Within MN12-SX, As4C5 in R3c (pressurized to 6 GPa) is found to have a computed energy gap of 0.0 eV. 1T-SSeV was studied in HSE06, where its computed energy gap equals 0.0 eV. AlCaPt2Sn in P4/nmm (uniaxial strain ∥ [110]: +2%) was studied in LDA, where its computed energy gap equals 0.0 eV. Within GW (G0W0 from PBE), Cl8Ge3 in F-43c is found to have a computed energy gap of 6.0 eV. Within SCAN+rVV10, Cu3Fe in Cmcm is found to have a computed energy gap of 0.0 eV. Within HSE06, 2H-AlCuO2 in P6_3/mmc is found to have a computed energy gap of 3.5 eV. Within r2SCAN+rVV10, C2As2F12N2Te4 in P21/c (at 2 GPa) is found to have a computed energy gap of 1.6 eV. AgBGeS4 in I-4 was studied in LDA, where its computed energy gap equals 1.7 eV.